Calculated properties

Compound & Symmetry & System & Theory & Remark & Result \\
\hline
rock-salt indium nitride (001) & - & film thickness 20.9 Å & DFT-LDA & doubtful: it includes the strain energy of another functional's geometry & surface energy σ 1.1 J/m^2 \\
YRu$_3$B$_2$ & P6/mmm & point defect C$_\text{B}$, x_C = 25% & r2SCAN meta-GGA & - & electronic density of states near the Fermi level (within about 0.4 eV) 0.576 states/eV per atom \\
ordered Mg$_{0.5}$Zn$_{0.5}$Se & P3m1 & - & DFT (PBE) & doubtful: it includes the strain energy of another functional's geometry & E$_{form}$ -0.9 eV per atom \\
Mg5Ge & R32 & In substituting for Mg (next to 3 Ge and 9 Mg), 1 in 20 & DFT (PBE) & doubtful & ΔE$_{sub}$ -0.2 eV \\